Simulation summary

- rock-salt magnesium oxide, N<sub>O</sub>-Va<sub>Mg</sub> associate, charge state +1, S = 1, approximately Cs symmetry: PBEsol on HSE06 geometries spin population summed over all Mg atoms 0.09 electrons, spin population summed over all N atoms 1.28 electrons, spin population summed over all O atoms 0.62 electrons
- beta-silicon nitride, Mg<sub>Si</sub>-Si<sub>N</sub> associate, q = -2, S = 1/2, 3-fold coordinated N site with a mean Si–N distance of 1.74 Å, approximate Cs symmetry: PBEsol on HSE06 geometries spin population summed over all Mg atoms 0.10 electrons, spin population summed over all N atoms 0.31 electrons, spin population summed over all Si atoms 0.59 electrons
- rutile titanium dioxide in P4<sub>2</sub>/mnm, Mg<sub>Ti</sub>-Va<sub>O</sub> associate, charge state +1, total spin 1/2, approximate point group C1: PBEsol on HSE06 geometries (remark: this charge is never the stable one) spin population summed over all Mg atoms 0.00 electrons, spin population summed over all O atoms 1.09 electrons, spin population summed over all Ti atoms -0.08 electrons
- quartz (silica) in P3<sub>2</sub>21, Mg<sub>Si</sub>-S<sub>O</sub> associate, charge state -1, total spin 1/2, approximate point group C1: r2SCAN on HSE06 geometries spin population summed over all Mg atoms 0.00 electrons, spin population summed over all O atoms 0.24 electrons, spin population summed over all S atoms 0.74 electrons, spin population summed over all Si atoms 0.02 electrons